Computed values

[r²SCANh] Lu2W3O12 (Pba2) (remark: without LO-TO splitting): highest phonon wavenumber at q = 0 (without LO–TO splitting) = 1035 cm⁻¹
[PBEsol, with HSE06's band energies] BAs (No. 136), carriers: holes: relative contribution of acoustic modes to the resistivity of holes, to the nearest 5% = 40 %, density of states effective mass m*d of holes from HSE06 bands = 0.36 m₀
[r2SCAN] ZrSn2O6 (Pnnm), temperature: 300: lattice thermal conductivity along [001] at room temperature obtained by solving the BTE with r2SCAN force constants = 37.56 W m⁻¹ K⁻¹
[HSE06] wurtzite AlN (No. 186): computed direct band gap = 5.60 eV; vs experiment: band gap 6.2 eV (wurtzite, 298 K)
[r2SCAN] KScSi (P4/nmm): V/N = 29.9 Å³/atom
[r²SCAN+U] MgNiPt2O6 (No. 146), temperature: 300 (remark: without scattering by spins): lattice thermal conductivity along the most conductive direction at room temperature (BTE, r2SCAN+U) = 41.07 W m⁻¹ K⁻¹, average lattice thermal conductivity of the isotopically pure crystal at room temperature (BTE, r2SCAN+U) = 38.37 W m⁻¹ K⁻¹, κL along a at room temperature (BTE, r2SCAN+U) = 36.19 W m⁻¹ K⁻¹, lattice thermal conductivity along the b axis at room temperature (BTE, r2SCAN+U) = 36.19 W m⁻¹ K⁻¹, phonon thermal conductivity in the c direction at room temperature from the BTE with r2SCAN+U force constants = 41.07 W m⁻¹ K⁻¹
[r2SCAN] DyCuZnSi2 (No. 119): bulk resistivity at room temperature = 26.7 μΩ-cm
[r2SCAN] SrLa3LuSi3O13 (P21): computed E_gap = 5.14 eV
[r2SCAN] Y2NiBe2Si (No. 25): net magnetic moment μ = 0.00 μ_B/atom
[r²SCAN+rVV10] Ti2N2BrF (No. 129): V/N = 16.1 Å³/atom
[r2SCAN] Al2O3 (No. 36): mass density = 2.58 g cm⁻³, E_hull (compound itself excluded from the hull) = 98 meV atom⁻¹, cohesive energy = 6.35 eV atom⁻¹; vs experiment: Al2O3 (phase not stated): density 4 g/cm³ (300 K), cohesive energy 6.389 eV per atom (atomization enthalpy at 298 K, thermochemical cycle)
[r²SCAN+rVV10] Pb3Ge10Te10S3 (No. 146): K0 = 33 GPa
[HSE06] HgSnSe2 (P3m1): computed E_gap = 0.44 eV
[AMSET without the carriers' screening of phonons (r²SCAN's bands fitted to HSE06's, with spin-orbit coupling)] Sn5TeS4 (No. 36), temperature: 600, bands: hse06, carriers: holes, doping: 19: hole mobility at 600 K (AMSET) = 14 cm² V⁻¹ s⁻¹, second-best-axis μp at 600 K computed with AMSET = 12 cm² V⁻¹ s⁻¹, relative contribution of polar optical phonons to hole scattering in the pure crystal at 600 K = 81 %, polar optical phonon scattering rate of holes in the pure crystal at 600 K = 158.5 per ps, μp from AMSET at 600 K and 10¹⁹ holes/cm³ = 13 cm² V⁻¹ s⁻¹, AMSET-predicted p-type electrical conductivity at a carrier density of 10¹⁹ cm⁻³ and T = 600 K = 21 S/cm
[AMSET without the carriers' screening of phonons (r²SCAN's bands fitted to HSE06's, with spin-orbit coupling)] Ag2ZnSiTe4 (No. 121), temperature: 600, bands: hse06, carriers: holes, doping: 19: hole mobility at 600 K (AMSET) = 55 cm² V⁻¹ s⁻¹, second-best-axis μp at 600 K computed with AMSET = 59 cm² V⁻¹ s⁻¹, relative contribution of polar optical phonons to hole scattering in the pure crystal at 600 K = 94 %, polar optical phonon scattering rate of holes in the pure crystal at 600 K = 57.0 per ps, μp from AMSET at 600 K and 10¹⁹ holes/cm³ = 40 cm² V⁻¹ s⁻¹, AMSET-predicted p-type electrical conductivity at a carrier density of 10¹⁹ cm⁻³ and T = 600 K = 64 S/cm
[r2SCAN] Sc2Ta2C3N (No. 166): photon-energy span of the hyperbolic band = 0.00 eV, C* = 7, CIE 1976 lightness (L*) = 64, color coordinate a* = -5, b* component in CIE L*a*b* color space = -5, plasma energy (minimum over polarisation directions) = 3.03 eV